GaTiN (space group P4/mmm); r2SCAN; formation energy: -1.07 eV/atom
Al3AgO5 (space group No. 2); r2SCAN; formation energy: -2.77 eV/atom
Mn22IrB6 (space group Fm-3m); r2SCAN; formation energy: -0.19 eV/atom
WHfO4 (space group No. 119); r2SCAN; formation energy: -2.70 eV/atom
CuRuFeMnTi2 (space group No. 129); r2SCAN; formation energy: -0.36 eV/atom
SnSe5 (space group No. 2), without spin polarization; r2SCAN+rVV10; formation energy: -0.20 eV/atom
Pd2CaBaO5 (space group No. 18); r2SCAN; formation energy: -1.71 eV/atom
Mo2V4O13 (space group No. 1); r2SCAN+U; formation energy: -2.18 eV/atom
Ta3AlN6 (space group No. 73); r2SCAN; formation energy: -1.22 eV/atom
TiCoYI7 (space group No. 13); r2SCAN+U+rVV10; formation energy: -1.03 eV/atom
CrPtZnO3 (space group No. 2); r2SCAN+U; formation energy: -1.58 eV/atom
GaBa2Se3 (space group No. 4); r2SCAN; formation energy: -1.81 eV/atom
SiO (space group No. 53); r2SCAN+rVV10; formation energy: -1.86 eV/atom; vs experimental value: SiO (amorphous): formation enthalpy -445.6 kJ/mol (298 K, recalculated from heats of solution; sublimed and condensed at 900 C, HF solution calorimetry)
HfScYSe5 (space group No. 12); r2SCAN+rVV10; formation energy: -1.85 eV/atom
NiCrGd2Si4 (space group No. 59); r2SCAN; formation energy: -0.72 eV/atom
InScN (space group No. 59); r2SCAN; formation energy: -1.43 eV/atom
NiBF6 (space group No. 2); r2SCAN+U; formation energy: -2.33 eV/atom
LiCrTc2O6 (space group R3); r2SCAN+U; formation energy: -1.97 eV/atom
La4O5 (space group No. 164); r2SCAN; formation energy: -3.40 eV/atom
Sb3Te7 (space group C2); r2SCAN+rVV10; formation energy: -0.08 eV/atom
ScFe2SbS5 (space group No. 12); r2SCAN+rVV10; formation energy: -0.88 eV/atom
Cd3Pr2Sb4 (space group No. 11); r2SCAN+rVV10; formation energy: -0.65 eV/atom
Nb4Ge3 (space group No. 10); r2SCAN; formation energy: -0.49 eV/atom
Th4In2Fe2AsPO10 (space group No. 99); r2SCAN; formation energy: -2.81 eV/atom
HfGa2ZnS6 (space group No. 15); r2SCAN+rVV10; formation energy: -1.04 eV/atom
Bi2YSbTe6 (space group No. 14); r2SCAN+rVV10; formation energy: -0.58 eV/atom
Al5Mn8V11 (space group No. 12); r2SCAN; formation energy: -0.28 eV/atom
NbGaTe3 (space group No. 147); r2SCAN+rVV10; formation energy: -0.46 eV/atom
Be7B2C3 (space group No. 186); r2SCANh; formation energy: -0.16 eV/atom
NiPd2O3 (space group Ama2); r2SCAN+U; formation energy: -0.81 eV/atom
CoZnS2 (space group No. 122); r2SCAN+rVV10; formation energy: -0.72 eV/atom
NiSrC (space group No. 12); r2SCAN; formation energy: -0.11 eV/atom